When the (130) surface plane of BaZnO2 in #63 is calculated with r2SCAN (remark: on (130), nearest to O and Zn), the dissociative adsorption barrier of gas-phase H2 (r2SCAN) is 0.36 eV, the r2SCAN H2* dissociation barrier is 0.53 eV and the r2SCAN transition-state energy for H2 dissociation is 0.36 eV.
We ran r2SCAN on the (10-116) surface plane of Dy2Mg2NiCuBi4 in #160 (remark: on the first side of (1 0 −1 16), with the saddle 0.63 eV below the gas) and found that its dissociative adsorption barrier of gas-phase H2 (r2SCAN) is 0 eV.
We ran r2SCAN on the (001) surface of Cu7Pd24InS14 in Cm (remark: on the Pd2InS side of (001), nearest to Pd) and found that its dissociative adsorption barrier of gas-phase H2 (r2SCAN) is 0.06 eV.
When the (0001) surface plane of Ta9Sn3N4 in #193 is calculated with r2SCAN (remark: on (0001), next to Sn), the dissociative adsorption barrier of gas-phase H2 (r2SCAN) is 1.46 eV, the r2SCAN transition-state energy for H2 dissociation is 1.46 eV and the r2SCAN energy of H2 fragments coadsorbed on neighboring sites is 1.18 eV.
When the (10-10) surface plane of Ga37As34 in #156 is calculated with r2SCAN (remark: on the Ga6As5 side of (10−10), nearest to Ga), the dissociative adsorption barrier of gas-phase H2 (r2SCAN) is 0.56 eV, the r2SCAN H2* dissociation barrier is 0.63 eV and the r2SCAN transition-state energy for H2 dissociation is 0.56 eV.
When the (111) surface plane of Sc6Al2N in #225 is calculated with r2SCAN (remark: on (111), with the saddle 0.15 eV below the gas), the dissociative adsorption barrier of gas-phase H2 (r2SCAN) is 0 eV.
We ran r2SCAN on the (112) surface plane of D022 VAl3 in #139 (remark: on (112), with the saddle 0.71 eV below the gas) and found that its dissociative adsorption barrier of gas-phase H2 (r2SCAN) is 0 eV.
We ran r2SCAN on the (11-20) surface of MgNi2Si2 in P-3m1 (remark: on (11−20), nearest to Ni) and found that its dissociative adsorption barrier of gas-phase H2 (r2SCAN) is 0.23 eV.
We ran r2SCAN on the (110) surface plane of Co3CuGa4 in #229 (remark: on the CoGa side of (110), nearest to Co) and found that its dissociative adsorption barrier of gas-phase H2 (r2SCAN) is 0.05 eV.
We ran r2SCAN on the (001) surface plane of RbV4O10 in #12 (remark: on (001), next to O and V) and found that its dissociative adsorption barrier of gas-phase H2 (r2SCAN) is 1.71 eV, its r2SCAN transition-state energy for H2 dissociation is 1.71 eV and its r2SCAN energy of H2 fragments coadsorbed on neighboring sites is 1.08 eV.
When the (001) surface plane of Pd4InAl in #129 is calculated with r2SCAN (remark: on the Pd side of (001), next to Pd), the dissociative adsorption barrier of gas-phase H2 (r2SCAN) is 0.28 eV, the r2SCAN energy of H2 fragments coadsorbed on neighboring sites is -0.26 eV and the r2SCAN transition-state energy for H2 dissociation is 0.28 eV.
We ran r2SCAN on the (001) surface plane of NiCu2Be2 in #139 (remark: on (001), next to Cu) and found that its dissociative adsorption barrier of gas-phase H2 (r2SCAN) is 0.41 eV and its r2SCAN transition-state energy for H2 dissociation is 0.41 eV.
When the (001) surface of MgTaN2 in I41/amd is calculated with r2SCAN (remark: on (001), next to N and Ta), the dissociative adsorption barrier of gas-phase H2 (r2SCAN) is 0.39 eV, the r2SCAN H2* dissociation barrier is 0.52 eV, the r2SCAN transition-state energy for H2 dissociation is 0.39 eV and the r2SCAN energy of H2 fragments coadsorbed on neighboring sites is -0.17 eV.
When the (001) surface plane of ZrPtAu2 in #59 is calculated with r2SCAN (remark: on (001), nearest to Au), the dissociative adsorption barrier of gas-phase H2 (r2SCAN) is 0.24 eV, the r2SCAN H2* dissociation barrier is 0.48 eV, the r2SCAN transition-state energy for H2 dissociation is 0.24 eV and the r2SCAN energy of H2 fragments coadsorbed on neighboring sites is -0.11 eV.
We ran r2SCAN on the (001) surface plane of Zr2GeSiSe2 in #11 (remark: on (001), nearest to Se and Zr) and found that its dissociative adsorption barrier of gas-phase H2 (r2SCAN) is 1.91 eV, its r2SCAN energy of H2 fragments coadsorbed on neighboring sites is 1.68 eV and its r2SCAN transition-state energy for H2 dissociation is 1.91 eV.
We ran the study of a molecule's splitting in DFT (r2SCAN, on a path from the gas that only a learned potential relaxed) on the (0001) surface plane of Y5Ge3 in #193 (remark: on (0001)) and found that its dissociative adsorption barrier of gas-phase H2 (r2SCAN) is 0 eV.
We ran r2SCAN on the (001) surface plane of Sc4Ir3Cd2 in #139 (remark: on (001), nearest to Cd) and found that its dissociative adsorption barrier of gas-phase H2 (r2SCAN) is 1.29 eV, its r2SCAN transition-state energy for H2 dissociation is 1.29 eV and its r2SCAN energy of H2 fragments coadsorbed on neighboring sites is 0.48 eV.
When the (010) surface of TaGaSi in Cmcm is calculated with r2SCAN (remark: on (010), next to Ta), the dissociative adsorption barrier of gas-phase H2 (r2SCAN) is 0.25 eV, the r2SCAN H2* dissociation barrier is 0.31 eV and the r2SCAN transition-state energy for H2 dissociation is 0.25 eV.
When the (010) surface of ZrTiSi3Se in Cmcm is calculated with r2SCAN (remark: on (010), next to Se and Zr), the dissociative adsorption barrier of gas-phase H2 (r2SCAN) is 2.17 eV, the r2SCAN transition-state energy for H2 dissociation is 2.17 eV and the r2SCAN energy of H2 fragments coadsorbed on neighboring sites is 1.90 eV.
We ran r2SCAN on the (0001) surface of Ti2Al4C5 in R-3m (remark: on (0001), next to Al and C) and found that its dissociative adsorption barrier of gas-phase H2 (r2SCAN) is 0.84 eV, its r2SCAN energy of H2 fragments coadsorbed on neighboring sites is 0.39 eV and its r2SCAN transition-state energy for H2 dissociation is 0.84 eV.
When the (001) surface plane of Ho15Ga29Sb in #8 is calculated with r2SCAN (remark: on the Ga2Sb side of (001), next to Ho), the dissociative adsorption barrier of gas-phase H2 (r2SCAN) is 0.09 eV, the r2SCAN H2* dissociation barrier is 0.33 eV and the r2SCAN transition-state energy for H2 dissociation is 0.09 eV.
We ran r2SCAN on the (001) surface plane of Zr2NiSi4SbTe in #129 (remark: on (001), next to Te and Zr) and found that its dissociative adsorption barrier of gas-phase H2 (r2SCAN) is 2.06 eV and its r2SCAN transition-state energy for H2 dissociation is 2.06 eV.
When the (10-14) surface plane of Rb6OSeF2 in #148 is calculated with the study of a molecule's splitting in DFT (r2SCAN, on a path from the gas that only a learned potential relaxed) (remark: on (10−14)), the dissociative adsorption barrier of gas-phase H2 (r2SCAN) is 0 eV.
When the (001) surface plane of MoGaAl in #38 is calculated with r2SCAN (remark: on the Al side of (001), with the saddle 0.59 eV below the gas), the dissociative adsorption barrier of gas-phase H2 (r2SCAN) is 0 eV.
When the (101) surface plane of LiNiCuZnSb2 in #24 is calculated with r2SCAN (remark: on (101), nearest to Ni), the dissociative adsorption barrier of gas-phase H2 (r2SCAN) is 0.06 eV.
When the (001) surface of W5ReSi12 in Cmme is calculated with r2SCAN (remark: on (001), nearest to Re), the dissociative adsorption barrier of gas-phase H2 (r2SCAN) is 0.08 eV.
We ran r2SCAN on the (112) surface of Rh4Zn2SnGe in P4/mmm (remark: on (112), nearest to Rh) and found that its dissociative adsorption barrier of gas-phase H2 (r2SCAN) is 0.02 eV.
We ran r2SCAN on the (116) surface plane of CaPdAs in #109 (remark: on the Pd side of (116), with the saddle 0.21 eV below the gas) and found that its dissociative adsorption barrier of gas-phase H2 (r2SCAN) is 0 eV.
We ran r2SCAN on the (001) surface plane of HfZr2TiSi6Se2 in #38 (remark: on the first side of (001), next to Se and Zr) and found that its dissociative adsorption barrier of gas-phase H2 (r2SCAN) is 2.1 eV, its r2SCAN transition-state energy for H2 dissociation is 2.10 eV and its r2SCAN energy of H2 fragments coadsorbed on neighboring sites is 1.83 eV.
When the (100) surface of RhSbSe in P213 is calculated with r2SCAN (remark: on (100), next to Rh and Sb), the dissociative adsorption barrier of gas-phase H2 (r2SCAN) is 0.61 eV, the r2SCAN H2* dissociation barrier is 1.11 eV, the r2SCAN transition-state energy for H2 dissociation is 0.61 eV and the r2SCAN energy of H2 fragments coadsorbed on neighboring sites is -0.53 eV.
We ran r2SCAN on the (110) surface plane of full-Heusler MgPd2Sb (remark: on (110), nearest to Pd) and found that its dissociative adsorption barrier of gas-phase H2 (r2SCAN) is 0.38 eV, its r2SCAN transition-state energy for H2 dissociation is 0.38 eV and its r2SCAN energy of H2 fragments coadsorbed on neighboring sites is 0.15 eV.
When the (211) surface plane of HfAsS in #129 is calculated with r2SCAN (remark: on (211), nearest to As and Hf), the dissociative adsorption barrier of gas-phase H2 (r2SCAN) is 0.16 eV, the r2SCAN H2* dissociation barrier is 0.39 eV and the r2SCAN transition-state energy for H2 dissociation is 0.16 eV.